Simulation summary

At the r²SCAN level, La$_2$AgGa$_3$ (space group P3m1, No. 156) shows a product of resistivity and electron mean free path along the least favourable axis of 116 ×10⁻¹⁶ Ω m². At the r²SCAN level, Ti3Mn2Ga (space group P4/mmm) shows a product of resistivity and electron mean free path along the least favourable axis of 53.5 ×10⁻¹⁶ Ω m². At the r²SCAN level, Sr$_2$Ag$_6$Sn (space group P-3m1, No. 164) shows a product of resistivity and electron mean free path along the least favourable axis of 22.9 ×10⁻¹⁶ Ω m². At the r²SCAN level, Sr$_2$PdAl$_3$ (space group R-3m, No. 166) shows a product of resistivity and electron mean free path along the least favourable axis of 16.3 ×10⁻¹⁶ Ω m². According to r²SCAN, TaW$_8$ (space group I4/mmm, No. 139) has a product of resistivity and electron mean free path along the least favourable axis of 11.6 ×10⁻¹⁶ Ω m².